Calculated properties

| compound | symmetry | system | functional | remark | result |
|---|---|---|---|---|---|
| Au2Co3Ta2 | R-3m | - | BEEF-vdW | - | density of states within about 0.2 eV of the Fermi energy 0.791 states/eV per atom |
| (100) In3MgY4 surface | I4/mmm | film thickness 13.1 Å | HSE06 hybrid DFT | - | calculated bandgap 0.00 eV |
| (100) IrRhW2 surface | I4/mmm | film thickness 9.7 Å | HSE06 hybrid DFT | - | calculated bandgap 0.00 eV |
| (100) CaGe2MnPd surface | I-4m2 | film thickness 8.3 Å | DFT-LDA | doubtful: it includes the strain energy of another functional's geometry | surface formation energy 1.40 J m-2 |